Calculated properties

Task: estimate the r2SCAN result for Ag3Au3In (#176).
Answer: shear modulus 25 GPa and Young's modulus 71 GPa

Task: estimate the r2SCAN result for a neutral O vacancy in In2Ti2O7 (#12) (O-rich).
Answer: formation energy 4.73 eV